DFT results

Calculations on Zn2SnSiBiAs3 in P1 with HISS+SOC yield a computed smallest direct gap of 0.790 eV and a hole mass (harmonic mean over directions) of 0.139 m_e.
With DFT-PBEsol, we obtain for CsRbH4N2 in Pm ((001) biaxial strain, ε = +3%) a computed smallest direct gap of 1.902 eV.